Simulation summary

PBEsol on HSE06 geometries gives rhodium at an interstitial site (Rh_i) in GaN (gallium mononitride) (charge +2, spin 1/2, about Cs symmetry, nucleus: Ga with 4 N at 1.82 to 2.11 Å and 1 Rh at 2.30 Å, 2.3 Å from the atom with the most spin, mean of 2 alike) (remark: the isotropic part lacks core polarization) a ⁶⁹Ga isotropic hyperfine coupling of -27.2 MHz and a ⁶⁹Ga anisotropic hyperfine parameter b (A∥ = a + 2b) of 2.13 MHz.